Simulation summary

## germanium (space group Fd-3m) substitutionally doped with vanadium to 6.8×10²⁰ atoms/cm³ (1.56 atomic percent), periodic dopant array, charge state q = 0, cell fixed to the undoped r2SCAN lattice, local symmetry -43m
r2SCAN results
remark: not checked against measurements
average bond length around V: 2.466 Å
V off-center displacement: 0.00 Å
spin magnetic moment per dopant atom: 2.13 μ_B
⟨d_NN⟩ of the replaced atom in the pure host: 2.458 Å